First-principles data

According to r2SCAN+U, triclinic CaSc2MoO6 in P1, no. 1 has a per-axis rms displacement of Ca atoms from equilibrium at 298 K of 0.079 angstrom, a per-axis rms displacement of Sc atoms from equilibrium at 298 K of 0.066 angstrom, a per-axis rms displacement of Mo atoms from equilibrium at 298 K of 0.059 angstrom and a per-axis rms displacement of O atoms from equilibrium at 298 K of 0.077 angstrom.
At the r²SCAN level, the PdSn3–GaAs(110) interface shows an interfacial energy γ of 0.62 J m⁻².
At the r2SCAN + SOC level, BaLaCuS3 in Pnma (remark: The undoped crystal's own electrons and holes change the coefficient by 10 μV/K or more up to 10¹⁸ per cm³ at 900 K, and the second set's often at heavier doping and lower temperature too. Those values hang on the gap, and on giving electrons and holes the same relaxation time. r2SCAN usually makes a gap too narrow) shows a thermoelectric power of the undoped crystal at 600 K of -737 uV/K.
At the r²SCAN level, iridium-193 Mössbauer spectra of tetragonal IrAu8 in I4/mmm, no. 139 shows a nuclear quadrupole splitting of Ir of 0.43 mm/s, a main component Vzz of the EFG tensor at Ir of 2.79 ×10²¹ V/m² and an EFG asymmetry parameter η at the Ir site of 0.00.